Computed values

freestanding ZrO2 membrane with (100) faces and 6 cation layers, derived from the antipolar orthorhombic Pbca polymorph, hkl for a 10.1 × 5.3 × 5.1 Å cell, ε_biax = +1.5%, bare by r2SCAN+rVV10 (remark: not checked against measurements) -> spacing between cation layers 1 and 2 (counted from the surface, mean of both faces) 2.229 Å, spacing between cation layers 2 and 3 (counted from the surface, mean of both faces) 2.692 Å, spacing between cation layers 3 and 4 (counted from the surface, mean of both faces) 2.278 Å
freestanding Hf0.5Zr0.5O2 membrane with (101) faces and 8 cation layers, derived from the tetragonal P42/nmc polymorph, pristine surface, alternating planes of hafnium and zirconium, indexed using lattice parameters 3.6, 3.6 and 5.2 Å by r2SCAN+rVV10 (remark: not checked against measurements) -> spacing between cation layers 1 and 2 (counted from the surface, mean of both faces) 2.891 Å, spacing between cation layers 2 and 3 (counted from the surface, mean of both faces) 2.937 Å, spacing between cation layers 3 and 4 (counted from the surface, mean of both faces) 2.939 Å, spacing between cation layers 4 and 5 (counted from the surface, mean of both faces) 2.940 Å
free-standing (-101) slab of monoclinic (P21/c) HfO2 with 8 cation layers, 1 HF adsorbed on each surface per 35 Å² cell by r2SCAN+rVV10 (remark: not checked against measurements) -> spacing between cation layers 1 and 2 (counted from the surface, mean of both faces) 1.857 Å, spacing between cation layers 2 and 3 (counted from the surface, mean of both faces) 2.040 Å, spacing between cation layers 3 and 4 (counted from the surface, mean of both faces) 1.976 Å, spacing between cation layers 4 and 5 (counted from the surface, mean of both faces) 1.968 Å